Sr$_{2}$HgIn$_{3}$ [P3m1, no. 156] by r2SCAN => bulk modulus 38 GPa
2H-tungsten diselenide by r2SCAN+rVV10 => bulk modulus 52 GPa; vs measured: bulk modulus 72 GPa
Sr$_{5}$SeS$_{4}$ [I4/mmm, no. 139] by r2SCAN => bulk modulus 51 GPa
cubic cesium hexafluoroaluminate [Fm$\bar{3}$m, no. 225] by r2SCAN+rVV10 => bulk modulus 42 GPa
ScAlCO [R-3m] by r2SCAN+rVV10 => bulk modulus 188 GPa
La$_{3}$IrSn [Pnma, no. 62] by r2SCAN => bulk modulus 50 GPa
CdZr(AsO4)2 [I-4m2] by r2SCAN+rVV10 => bulk modulus 165 GPa
AgHg2GaS4 [I-4] by r2SCAN => bulk modulus 63 GPa